Formula, Space group, System, Theory, Remark, Result
BaScCuSe3, "P21/m, no. 11", -, AM05, -, m_e* 0.57 m0
BaAu2GeTe4, "I222, no. 23", "(010) slab, 15.9 Å thick film", optPBE-vdW, doubtful: it includes the strain energy of another functional's geometry, surface energy per unit area 0.24 J/m²
LiVSe2, "R3m, no. 160", "Sn_V, 1/7 substitution", MS-B86bl, doubtful: it includes the strain energy of another functional's geometry, ΔE_sub 1.10 eV
ordered In0.5Ga0.5S0.5Se0.5, "P3m1, no. 156", "free-standing 2D crystal, N = 2 layers", r2SCAN+D3(BJ)-ATM, doubtful, CBM depth below vacuum 4.46 eV
hexagonal LaH3O3, -, -, HISS, -, calculated E_g^dir 6.267 eV
La2Pd4Zn3In, "P-4m2, no. 115", "La_Pd⁰ (site 1 of 3), 30 atoms/cell", r2SCAN+SOC, -, density of states within about 0.4 eV of the Fermi energy 0.615 states/eV per atom
RhAuIn4, P4/mmm, "(101) surface, 14.8 Å film", r2SCAN+SOC, doubtful: it includes the strain energy of another functional's geometry, surface energy per unit area 0.83 J/m²
Fe2CoNi9, "P4/mmm, no. 123", "Mn_Co, 1/4 substitution", r²SCAN, -, unit-cell parameter a 3.516 Å; unit-cell parameter c 10.51 Å; average distance from the dopant site to its 12 nearest neighbors 2.506 Å; relative change in volume per atom 0.496 %